Calculated properties

Antisite N on the Si sublattice (N_{Si}) in beta-Si3N4 (charge -3) was studied in r²SCAN, where its Bader charge on a single N atom at 0.9 Å from the defect centre equals -0.58 e, its Bader charge on a single N atom at 1.3 Å from the defect centre equals -1.58 e, its Bader charge on a single N atom at 1.4 Å from the defect centre equals -1.64 e, its Bader charge on a single Si atom at 2.3 Å from the defect centre equals 3.09 e, its Bader charge on a single N atom at 2.4 Å from the defect centre equals -2.21 e and its Bader charge on a single Si atom at 2.6 Å from the defect centre equals 3.06 e.